Computed values

1. bare Cu(111) versus amorphous SiO2 with 4.1 OH per nm², initial uptake of dichlorobis(cyclopentadienyl)hafnium after the inhibitor bis(dimethylamino)dimethylsilane (100 Pa; a full layer wherever it stays), precursor at 10 Pa: transition-state theory on rev-vdW-DF2//r2SCAN+rVV10 (no better than guessing on published processes) (remark: this method missed its lab check on sticking probabilities; first steps on ideal surfaces, not a film's selectivity; one patch of a glass that a learned potential made; the limits are for a further step that takes 1 s or no time; the reference surface relaxed to a lower form; the slab has a lower form; this approach missed its lab check on selectivity; uptake on Cu(111) may be too high; uptake on SiO2 may be too high) lower limit of log10 of the uptake-rate ratio Cu(111)/SiO2 at 150 °C 9.9, lower limit of log10 of the uptake-rate ratio Cu(111)/SiO2 at 250 °C 6.9, upper estimate of log10 of the uptake rate on Cu(111) relative to SiO2 at 150 °C 16.8, upper estimate of log10 of the uptake rate on Cu(111) relative to SiO2 at 250 °C 13.9